DFT results

When Sb replacing As (Sb(As)) in monoclinic As2Se3 (No. 14) (Wyckoff position 4e, coordinated by 3 Se at 2.43 Å on average) is calculated with DD-RSH-CAM (remark: this charge state isn't settled), the closest antimony–selenium distance, charge state -2 is 2.61 angstrom and the Δr(Sb) from the lattice site, q = -2 is 0.40 angstrom.
When Sb replacing Cd (Sb(Cd)) in cadmoselite (CdSe) is calculated with DD-RSH-CAM, the closest antimony–selenium distance, charge state +3 is 2.50 angstrom, the Δr(Sb) from the lattice site, q = +3 is 0.02 angstrom, the closest antimony–selenium distance, charge state +2 is 2.64 angstrom, the Δr(Sb) from the lattice site, q = +2 is 0.01 angstrom, the closest antimony–selenium distance, charge state +1 is 2.71 angstrom and the Δr(Sb) from the lattice site, q = +1 is 0.04 angstrom.